Relaxed structures from a DFT study of ZrCp2Cl2 adsorbed on Si-terminated ZrSi2(021) (axes c < a < b)

They can include metastable forms and reference structures, such as a clean host or a free molecule. Learned potentials proposed many of the starting structures, and made any amorphous part.

A slab (C10Cl2H10Si60Zr31), relaxed in rev-vdW-DF2 with the first 50 atoms held:
113
Lattice="12.395 0 0 -1.3933 12.3164 0 0 0 27.5" pbc="T T F"
Si 7.082 2.377 6
Si 4.324 4.841 6
Si 1.566 7.304 6
Si 11.204 9.767 6
Si 8.446 12.23 6
Si 2.045 2.289 6.352
Si 11.682 4.753 6.352
Si 8.925 7.216 6.352
Si 6.167 9.679 6.352
Si 3.409 12.143 6.352
Zr 0.223 0.25 7.045
Zr 9.861 2.713 7.045
Zr 7.103 5.177 7.045
Zr 4.345 7.64 7.045
Zr 1.588 10.103 7.045
Zr 7.454 0.019 7.301
Zr 4.696 2.482 7.301
Zr 1.939 4.946 7.301
Zr -0.819 7.409 7.301
Zr 8.818 9.872 7.301
Si 2.875 0.443 7.993
Si 0.117 2.906 7.993
Si 9.754 5.369 7.993
Si 6.997 7.833 7.993
Si 4.239 10.296 7.993
Si 10.233 0.355 8.345
Si 7.476 2.818 8.345
Si 4.718 5.282 8.345
Si 1.96 7.745 8.345
Si -0.797 10.208 8.345
Si 5.992 1.158 9.291
Si 3.235 3.621 9.291
Si 0.477 6.085 9.291
Si 10.114 8.548 9.291
Si 7.357 11.011 9.291
Si 0.956 1.07 9.642
Si 10.593 3.533 9.642
Si 7.835 5.997 9.642
Si 5.078 8.46 9.642
Si 2.32 10.923 9.642
Zr 8.771 1.494 10.335
Zr 6.014 3.957 10.335
Zr 3.256 6.421 10.335
Zr 0.499 8.884 10.335
Zr 10.136 11.347 10.335
Zr 3.607 1.263 10.591
Zr 0.849 3.726 10.591
Zr 10.487 6.189 10.591
Zr 7.729 8.653 10.591
Zr 4.971 11.116 10.591
Si 11.432 1.701 11.291
Si 8.672 4.162 11.266
Si 5.915 6.622 11.271
Si 3.161 9.085 11.266
Si 0.405 11.551 11.291
Si 6.397 1.615 11.651
Si 3.638 4.072 11.656
Si 0.886 6.537 11.651
Si 10.525 9.007 11.654
Si 7.766 11.471 11.654
Si 2.163 2.422 12.593
Si 11.818 4.893 12.601
Si 9.06 7.369 12.594
Si 6.304 9.831 12.594
Si 3.534 12.294 12.602
Si 9.47 2.312 13.018
Si 6.715 4.745 13.017
Si 3.96 7.206 13.017
Si 1.236 9.669 13.017
Si 10.866 12.17 13.013
Zr 7.632 0.22 13.629
Zr 4.879 2.678 13.64
Zr 2.113 5.149 13.641
Zr -0.639 7.608 13.628
Zr 8.991 10.067 13.633
Zr 9.406 4.99 13.867
Zr 6.646 7.441 13.864
Zr 3.901 9.907 13.867
Zr 2.532 0.053 13.959
Zr -0.232 2.523 13.963
Si 10.328 0.465 14.41
Si -0.703 10.312 14.396
Si 7.63 3.002 14.547
Si 4.87 5.452 14.537
Si 2.125 7.918 14.548
Si 5.15 0.167 14.932
Si 2.389 2.672 14.898
Si -0.412 5.138 14.931
Si 9.219 7.551 14.934
Si 6.467 10.009 14.934
Cl 0.785 11.893 16.845
Cl 11.768 2.163 16.863
H 9.78 11.051 17.277
H 3.719 2.053 17.67
H 1.752 3.883 17.672
C 10.092 11.367 18.272
Zr 0.819 0.907 18.422
C 3.002 2.219 18.472
C 1.97 3.18 18.473
H 10.045 0.694 18.737
H -0.552 10.043 18.683
C 10.894 0.087 19.04
C -1.213 10.84 19.012
C 2.911 1.468 19.679
C 1.229 3.034 19.68
H 3.564 0.648 19.97
H 0.364 3.626 19.972
C 11.639 0.23 20.236
C -1.102 11.575 20.218
C 1.832 1.995 20.436
H 11.435 0.941 21.033
H -0.365 11.411 21
H 1.518 1.656 21.42

A slab (C10Cl2H10Si60Zr31), relaxed in rev-vdW-DF2 with the first 50 atoms held:
113
Lattice="12.395 0 0 -1.3933 12.3164 0 0 0 27.5" pbc="T T F"
Si 7.082 2.377 6
Si 4.324 4.841 6
Si 1.566 7.304 6
Si 11.204 9.767 6
Si 8.446 12.23 6
Si 2.045 2.289 6.352
Si 11.682 4.753 6.352
Si 8.925 7.216 6.352
Si 6.167 9.679 6.352
Si 3.409 12.143 6.352
Zr 0.223 0.25 7.045
Zr 9.861 2.713 7.045
Zr 7.103 5.177 7.045
Zr 4.345 7.64 7.045
Zr 1.588 10.103 7.045
Zr 7.454 0.019 7.301
Zr 4.696 2.482 7.301
Zr 1.939 4.946 7.301
Zr -0.819 7.409 7.301
Zr 8.818 9.872 7.301
Si 2.875 0.443 7.993
Si 0.117 2.906 7.993
Si 9.754 5.369 7.993
Si 6.997 7.833 7.993
Si 4.239 10.296 7.993
Si 10.233 0.355 8.345
Si 7.476 2.818 8.345
Si 4.718 5.282 8.345
Si 1.96 7.745 8.345
Si -0.797 10.208 8.345
Si 5.992 1.158 9.291
Si 3.235 3.621 9.291
Si 0.477 6.085 9.291
Si 10.114 8.548 9.291
Si 7.357 11.011 9.291
Si 0.956 1.07 9.642
Si 10.593 3.533 9.642
Si 7.835 5.997 9.642
Si 5.078 8.46 9.642
Si 2.32 10.923 9.642
Zr 8.771 1.494 10.335
Zr 6.014 3.957 10.335
Zr 3.256 6.421 10.335
Zr 0.499 8.884 10.335
Zr 10.136 11.347 10.335
Zr 3.607 1.263 10.591
Zr 0.849 3.726 10.591
Zr 10.487 6.189 10.591
Zr 7.729 8.653 10.591
Zr 4.971 11.116 10.591
Si 11.438 1.691 11.263
Si 8.678 4.166 11.308
Si 5.916 6.623 11.261
Si 3.151 9.09 11.259
Si 0.403 11.547 11.265
Si 0.884 6.541 11.649
Si 6.383 1.626 11.671
Si 3.673 4.074 11.669
Si 10.523 9.002 11.655
Si 7.769 11.48 11.658
Si 2.186 2.442 12.578
Si 11.809 4.91 12.601
Si 9.064 7.35 12.598
Si 6.309 9.837 12.594
Si 3.537 12.284 12.576
Si 3.958 7.245 12.955
Si 1.201 9.668 13.012
Si 10.845 12.137 13.002
Si 9.461 2.301 13.068
Si 6.728 4.72 13.092
Zr 7.622 0.206 13.639
Zr 2.142 5.149 13.617
Zr -0.639 7.607 13.64
Zr 8.996 10.08 13.633
Zr 4.843 2.66 13.74
Zr 6.649 7.448 13.848
Zr 2.523 0.047 13.865
Zr -0.231 2.524 13.852
Zr 3.896 9.893 13.857
Zr 9.433 4.982 14.032
Si 10.414 0.507 14.514
Si 4.807 5.542 14.489
Si 2.123 7.907 14.52
Si -0.647 10.377 14.526
Si 7.573 2.917 14.571
Si 5.089 0.108 14.905
Si 2.29 2.616 14.91
Si -0.299 5.123 14.913
Si 9.236 7.605 14.921
Si 6.471 10.009 14.929
H 7.839 0.356 16.529
Cl 5.074 2.898 16.538
Cl 9.646 4.341 16.656
H 7.377 6.618 16.918
C 7.909 0.932 17.449
H 10.029 1.616 17.437
H 4.948 5.567 17.356
Zr 7.391 3.463 17.572
C 7.087 6.003 17.768
C 9.071 1.565 17.948
C 5.814 5.452 18.002
H 5.85 0.73 18.298
C 6.866 1.103 18.396
C 7.941 5.61 18.842
H 8.988 5.878 18.954
C 8.746 2.156 19.194
C 5.877 4.676 19.192
C 7.38 1.851 19.479
H 5.054 4.115 19.63
C 7.184 4.821 19.732
H 9.427 2.718 19.829
H 6.832 2.121 20.376
H 7.549 4.385 20.658

A slab (C10Cl2H10Si60Zr31), relaxed in rev-vdW-DF2 with the first 50 atoms held:
113
Lattice="12.395 0 0 -1.3933 12.3164 0 0 0 27.5" pbc="T T F"
Si 7.082 2.377 6
Si 4.324 4.841 6
Si 1.566 7.304 6
Si 11.204 9.767 6
Si 8.446 12.23 6
Si 2.045 2.289 6.352
Si 11.682 4.753 6.352
Si 8.925 7.216 6.352
Si 6.167 9.679 6.352
Si 3.409 12.143 6.352
Zr 0.223 0.25 7.045
Zr 9.861 2.713 7.045
Zr 7.103 5.177 7.045
Zr 4.345 7.64 7.045
Zr 1.588 10.103 7.045
Zr 7.454 0.019 7.301
Zr 4.696 2.482 7.301
Zr 1.939 4.946 7.301
Zr -0.819 7.409 7.301
Zr 8.818 9.872 7.301
Si 2.875 0.443 7.993
Si 0.117 2.906 7.993
Si 9.754 5.369 7.993
Si 6.997 7.833 7.993
Si 4.239 10.296 7.993
Si 10.233 0.355 8.345
Si 7.476 2.818 8.345
Si 4.718 5.282 8.345
Si 1.96 7.745 8.345
Si -0.797 10.208 8.345
Si 5.992 1.158 9.291
Si 3.235 3.621 9.291
Si 0.477 6.085 9.291
Si 10.114 8.548 9.291
Si 7.357 11.011 9.291
Si 0.956 1.07 9.642
Si 10.593 3.533 9.642
Si 7.835 5.997 9.642
Si 5.078 8.46 9.642
Si 2.32 10.923 9.642
Zr 8.771 1.494 10.335
Zr 6.014 3.957 10.335
Zr 3.256 6.421 10.335
Zr 0.499 8.884 10.335
Zr 10.136 11.347 10.335
Zr 3.607 1.263 10.591
Zr 0.849 3.726 10.591
Zr 10.487 6.189 10.591
Zr 7.729 8.653 10.591
Zr 4.971 11.116 10.591
Si 8.663 4.178 11.25
Si 11.441 1.706 11.255
Si 5.913 6.622 11.273
Si 3.161 9.078 11.266
Si 0.411 11.546 11.251
Si 6.391 1.621 11.652
Si 3.644 4.085 11.662
Si 0.891 6.544 11.66
Si 10.521 9.005 11.666
Si 7.754 11.439 11.665
Si 2.18 2.442 12.596
Si 11.822 4.904 12.6
Si 9.058 7.359 12.591
Si 6.289 9.812 12.593
Si 3.536 12.292 12.594
Si 9.424 2.373 12.975
Si 6.707 4.734 13.027
Si 3.959 7.202 13.012
Si 1.222 9.656 12.985
Si 10.93 12.087 13.02
Zr 7.588 0.213 13.632
Zr 4.868 2.678 13.645
Zr -0.64 7.604 13.649
Zr 2.111 5.139 13.657
Zr 8.997 10.035 13.709
Zr 2.538 0.044 13.858
Zr -0.238 2.506 13.854
Zr 9.4 4.982 13.858
Zr 6.645 7.433 13.869
Zr 3.878 9.9 13.858
Si 10.256 0.425 14.111
Si 4.859 5.452 14.539
Si 2.112 7.91 14.534
Si 7.614 2.992 14.567
Si -0.559 10.323 14.55
Si 5.096 0.159 14.941
Si 2.357 2.622 14.928
Si -0.418 5.099 14.934
Si 9.226 7.521 14.935
Si 6.428 10.001 14.931
Cl 11.11 1.684 16.3
Cl 9.368 10.429 16.95
H 8.068 0.607 17.036
H -0.05 11.121 17.485
H 1.409 1.48 17.574
C 8.491 0.595 18.041
Zr 10.969 0.161 18.29
H 9.083 2.732 18.339
C -0.397 11.736 18.315
C 1.023 0.831 18.359
H 6.91 10.768 18.634
C 9.031 1.718 18.729
C 7.217 11.78 18.883
C -1.011 11.269 19.512
C 0.416 1.252 19.573
H 11.21 10.227 19.772
H 0.286 2.281 19.899
C 9.506 1.273 19.985
C 7.865 12.186 20.078
C 0.039 0.085 20.297
H 9.974 1.891 20.747
H 8.1 11.548 20.925
H 11.97 0.065 21.279

A slab (C10Cl2H10Si60Zr31), relaxed in rev-vdW-DF2 with the first 50 atoms held:
113
Lattice="12.395 0 0 -1.3933 12.3164 0 0 0 27.5" pbc="T T F"
Si 7.082 2.377 6
Si 4.324 4.841 6
Si 1.566 7.304 6
Si 11.204 9.767 6
Si 8.446 12.23 6
Si 2.045 2.289 6.352
Si 11.682 4.753 6.352
Si 8.925 7.216 6.352
Si 6.167 9.679 6.352
Si 3.409 12.143 6.352
Zr 0.223 0.25 7.045
Zr 9.861 2.713 7.045
Zr 7.103 5.177 7.045
Zr 4.345 7.64 7.045
Zr 1.588 10.103 7.045
Zr 7.454 0.019 7.301
Zr 4.696 2.482 7.301
Zr 1.939 4.946 7.301
Zr -0.819 7.409 7.301
Zr 8.818 9.872 7.301
Si 2.875 0.443 7.993
Si 0.117 2.906 7.993
Si 9.754 5.369 7.993
Si 6.997 7.833 7.993
Si 4.239 10.296 7.993
Si 10.233 0.355 8.345
Si 7.476 2.818 8.345
Si 4.718 5.282 8.345
Si 1.96 7.745 8.345
Si -0.797 10.208 8.345
Si 5.992 1.158 9.291
Si 3.235 3.621 9.291
Si 0.477 6.085 9.291
Si 10.114 8.548 9.291
Si 7.357 11.011 9.291
Si 0.956 1.07 9.642
Si 10.593 3.533 9.642
Si 7.835 5.997 9.642
Si 5.078 8.46 9.642
Si 2.32 10.923 9.642
Zr 8.771 1.494 10.335
Zr 6.014 3.957 10.335
Zr 3.256 6.421 10.335
Zr 0.499 8.884 10.335
Zr 10.136 11.347 10.335
Zr 3.607 1.263 10.591
Zr 0.849 3.726 10.591
Zr 10.487 6.189 10.591
Zr 7.729 8.653 10.591
Zr 4.971 11.116 10.591
Si 11.43 1.695 11.271
Si 8.676 4.158 11.267
Si 5.921 6.624 11.291
Si 3.16 9.091 11.291
Si 0.399 11.552 11.266
Si 6.401 1.612 11.651
Si 3.646 4.08 11.654
Si 0.887 6.544 11.654
Si 10.519 9.005 11.651
Si 7.76 11.463 11.656
Si 2.18 2.443 12.594
Si 11.82 4.904 12.594
Si 9.049 7.367 12.601
Si 6.285 9.811 12.588
Si 3.546 12.284 12.602
Si 9.476 2.28 13.017
Si 6.746 4.745 13.019
Si 3.993 7.237 13.014
Si 1.196 9.705 13.017
Si 10.837 12.135 13.017
Zr 7.628 0.223 13.639
Zr 4.876 2.683 13.629
Zr 2.114 5.139 13.634
Zr -0.641 7.61 13.628
Zr 9.001 10.068 13.639
Zr 2.526 0.064 13.867
Zr -0.233 2.514 13.864
Zr 9.416 4.981 13.867
Zr 6.657 7.444 13.964
Zr 3.891 9.913 13.96
Si 4.818 5.391 14.419
Si 2.054 7.851 14.397
Si 10.384 0.525 14.537
Si 7.641 2.993 14.547
Si -0.643 10.392 14.549
Si 5.103 0.211 14.932
Si 2.34 2.625 14.934
Si -0.413 5.083 14.934
Si 9.275 7.559 14.93
Si 6.51 10.063 14.891
Cl 3.464 9.494 16.839
Cl 6.359 7.026 16.871
H 3.049 6.047 17.394
H 7.817 9.612 17.592
H 5.768 11.353 17.569
C 3.345 6.422 18.373
Zr 4.982 8.362 18.428
C 7.105 9.771 18.4
C 6.03 10.685 18.388
H 5.16 5.205 18.837
H 1.829 8.013 18.768
C 4.46 5.983 19.131
C 2.706 7.463 19.096
C 7.066 9.057 19.631
C 5.316 10.545 19.612
H 7.761 8.277 19.937
H 4.43 11.108 19.899
C 4.538 6.775 20.302
C 3.446 7.697 20.28
C 5.977 9.56 20.39
H 3.212 8.433 21.044
H 5.284 6.683 21.087
H 5.694 9.241 21.39
